Computed values

K5TlO4 (Pmmn) by r2SCAN => computed band gap 1.8 eV